Calculations on the MoC/HfO2 (2.2 nm)/SiO2 (1 nm) gate stack with 2 Sc in the cap plane and 3 Ta plus 1 Ti in the contact plane with DFT (PBE) yield an interfacial work of separation of 5.42 J/m2.